Crystal & Symmetry & Case & Method & Result \\
\hline
W$_{2}$S$_{3}$Te & P3m1, #156 & +2% axial strain in the [11-20] direction & rVV10 & energy relative to the unstrained cell 4.475 meV/atom; uniaxial stress, positive in tension 3.442 GPa \\
chalcopyrite-type CuPN$_{2}$ & - & +1.6% axial strain in the [001] direction & DFT-r2SCAN & energy relative to the unstrained cell 1.637 meV/atom; uniaxial stress, positive in tension 3.633 GPa \\
NbAlO$_{4}$ & I-4m2, #119 & (001) biaxial strain, ε = +1% & SCAN & energy relative to the unstrained cell 2.366 meV/atom; mean in-plane stress, positive in tension 3.479 GPa \\
SnSi$_{6}$C & P-42m, #111 & (001) biaxial strain, ε = -1.2% & DFT-HSE06 & energy relative to the unstrained cell 3.189 meV/atom; mean in-plane stress, positive in tension -2.358 GPa \\
GeSi$_{3}$ & P-4m2, #115 & shear strain of +3% between the [100] and [001] directions & OFR2 & energy relative to the unstrained cell 4.339 meV/atom; shear stress 2.272 GPa \\
Zn$_{4}$CdS$_{2}$Te$_{3}$ & R3m, #160 & (10-10) biaxial strain, ε = -0.8% & DFT-PBEsol & energy relative to the unstrained cell 0.997 meV/atom; mean in-plane stress, positive in tension -0.789 GPa \\
SnMgO$_{3}$ & P2$_{1}$/m, #11 & -1.6% axial strain in the [010] direction & rigid-ion Morse (force field) & energy relative to the unstrained cell 2.288 meV/atom; uniaxial stress, positive in tension -3.537 GPa \\
InGaB2N4 & I-42m & -0.8% uniaxial strain along [001] & DFT-r2SCAN & energy relative to the unstrained cell 0.685 meV/atom; uniaxial stress, positive in tension -2.801 GPa \\
AlAs & P4$_{2}$/mnm, #136 & -3.6% axial strain in the [110] direction & DFT-PBEsol & energy relative to the unstrained cell 6.421 meV/atom; uniaxial stress, positive in tension -2.292 GPa \\
rocksaline MoMgN$_{2}$ & - & shear strain of +6.75% between the [0001] and [11-20] directions & vdW-DF & energy relative to the unstrained cell 22.67 meV/atom; shear stress 10.53 GPa \\
BaSeSO$_{6}$ & R3, #146 & (0001) biaxial strain, ε = -0.8% & r²SCAN+D3(BJ) & energy relative to the unstrained cell 0.223 meV/atom; mean in-plane stress, positive in tension -0.259 GPa \\
Mg2PbSiSb4 & I-4 & +1.6% biaxial strain in the (001) plane, other dimensions held & vdW-DF2 & energy relative to the unstrained cell 3.838 meV/atom; mean in-plane stress, positive in tension 1.019 GPa \\
3R-WSe$_{2}$ & - & (0001) biaxial strain, ε = -0.5% & DFT (LDA) & energy relative to the unstrained cell 0.792 meV/atom; mean in-plane stress, positive in tension -1.235 GPa \\
NbCa$_{5}$O$_{6}$ & C2/m, #12 & -1.2% axial strain in the [100] direction & DFT-HSE06 & energy relative to the unstrained cell 1.247 meV/atom; uniaxial stress, positive in tension -2.411 GPa \\
SnGeSTe & R3m & +1.6% biaxial strain in the (0001) plane & DFT-r2SCAN & energy relative to the unstrained cell 3.382 meV/atom; mean in-plane stress, positive in tension 1.261 GPa \\
Au$_{2}$MgCa & P4/mmm, #123 & shear strain of +2.4% between the [100] and [001] directions & PET-MAD-S 1.6 (machine-learned potential) & energy relative to the unstrained cell 1.160 meV/atom; shear stress 0.754 GPa \\